Simulation summary

Within PBEsol, a neutral Sn interstitial in Sn2Si4C5Ge [P2] (48-atom cell, from the pure elements) is found to have a formation energy of 5.53 eV.

Within LDA, the (10-10) surface of Y3ZnGa3Ge2 [P-62m, No. 189] (6.1 Å thick film) is found to have a density of states N(E) averaged over approximately E_F ± 0.2 eV of 0.324 states/eV per atom.

Within PBEsol, a slab model of the (001) surface of CeSbTe (~9 Å thick, outermost Te replaced by Se) is found to have a ⟨d_NN⟩ of 3.102 Å, a thickness between the outermost atoms of 6.325 Å and a distance from a substituted site to the nearest host atom in the film of 3.127 Å.

An isolated sheet of NbTe2 (niobium ditelluride) [P6_3/mmc, No. 194] (3 layers thick) was studied in r²SCAN+D3(BJ), where its density of states N(E) averaged over approximately E_F ± 0.2 eV equals 0.669 states/eV per atom.

The (100) surface of Ba2SnBi2 [P4/mbm, No. 127] (8.4 Å thick film) was studied in HSE06 (remark: doubtful: it includes the strain energy of another functional's geometry), where its γ_surf equals 0.41 J/m².

Within r²SCAN0, the Se(Te)× defect (site 3 of 3) in MgZn3SeTe3 [R3m, No. 160] (simulation box of 32 atoms) is found to have a calculated width of the largest electronic gap close to E_F of 3.058 eV and a calculated energy gap between occupied and unoccupied states of 3.058 eV.

Within HSE06+D3, an isolated sheet of ZrSe2 (zirconium diselenide) [P6_3mc, No. 186] (2 layers thick) is found to have a ⟨d_NN⟩ of 2.685 Å, a thickness between the outermost atoms of 9.569 Å and an average layer-to-layer distance of 6.438 Å.

Within r²SCAN+SOC, the Cd(Au) defect in AuCu [Pm-3m, No. 221] (1 in every 16 substituted) is found to have a density of states N(E) averaged over approximately E_F ± 0.4 eV of 0.275 states/eV per atom.